Q: What does HSE12s give for rhombohedral ordered In0.5Al0.5O [R-3m]?
A: The calculated gap between filled and empty levels is 0.037 eV.

Q: What does DD-RSH-CAM give for N substituting for O in Na2TlPO4 [I-42m] (1 in 16)?
A: The calculated gap between filled and empty levels is 3.584 eV, the net spin moment of the cell is 1 μB and the largest spin moment on one atom is 0.523 μB.

Task: estimate the r²SCAN result for Ga substituting for Zn (4-fold site) in KZn4P3 [R-3m] (1 in 16).
Answer: calculated gap between filled and empty levels 0.000 eV

Q: What does r²SCAN+D3(BJ) give for P substituting for Se (site 2 of 5) in Sn4S3Se5 [P3m1] (1 in 15)?
A: The calculated gap between filled and empty levels is 0.206 eV.

Task: estimate the HISS result for Te substituting for I in BeZnI4 [C2] (1 in 24).
Answer: calculated gap between filled and empty levels 2.190 eV, net spin moment of the cell 1 μB and largest spin moment on one atom 0.405 μB

Task: estimate the WC result for the point defect Pt_Zn (site 1 of 3) in 6H-ZnS (16.7% Pt).
Answer: calculated gap between filled and empty levels 0.000 eV

Q: What does GGA-PBEsol give for orthorhombic NaCuTiS3 [Pnma]?
A: The calculated gap between filled and empty levels is 0.091 eV.

Q: What does HSE06+D3(BJ) give for Sb substituting for Se (site 4 of 6) in Hf3TiS2Se6 [P3m1] (1 in 18)?
A: The calculated gap between filled and empty levels is 0.000 eV.

Q: What does HSE give for Bi substituting for Te (4-fold site) in Tl2SnTe5 [Fmmm] (1 in 20)?
A: The calculated gap between filled and empty levels is 0.000 eV.

Q: What does GGA-PBEsol give for the point defect Cd_Cu (site 2 of 4) in monoclinic Cu3In2GaSe6 [C2] (1 in 6)?
A: The calculated gap between filled and empty levels is 0.000 eV.

Q: What does LDA give for the point defect I_Se (site 4 of 6) in triclinic CaAsSe3 [P1] (1 in 18)?
A: The calculated gap between filled and empty levels is 0.000 eV.

Q: What does HSE give for the point defect N_O (site 1 of 2) in tetragonal Sr2MnAsO6 [I4/m] (1 in 24)?
A: The calculated gap between filled and empty levels is 0.172 eV, the net spin moment of the cell is 15 μB and the largest spin moment on one atom is 3.648 μB.

Task: estimate the HSE result for the point defect Ga_Al in antiperovskite Y3AlC (1 in 8).
Answer: calculated gap between filled and empty levels 0.000 eV

Q: What does LDA give for the point defect Ag_Cu in tetragonal MgCu2SnS4 [I-42m] (25% Ag)?
A: The calculated gap between filled and empty levels is 0.200 eV.

Q: What does r²SCAN-L give for orthorhombic Ag2HgGeS2Se2 [Fmm2]?
A: The calculated gap between filled and empty levels is 0.100 eV.

Task: estimate the LDA result for the point defect V_I[0] (site 2 of 2) in monoclinic CsAuI4O12 [C2] (36-atom cell).
Answer: calculated gap between filled and empty levels 0.787 eV